| Crystal | Space group | Method | Computed VBM–CBM gap [eV] |
|---|---|---|---|
| ScRhGa | Pnma | r²SCAN | 0.0 |